Within PBEsol, MgCd2ZnSe4 (space group R3m) (on the lattice of MgCd2ZnS4) is found to have a calculated lowest direct band-gap energy E_dir of 1.210 eV.
Within Stillinger-Weber (force field), a sheet of molybdenum disulphide (at the lattice parameters of MoSe2) (remark: without LO-TO splitting) is found to have a highest-frequency Γ mode without LO–TO splitting of 502 cm^-1.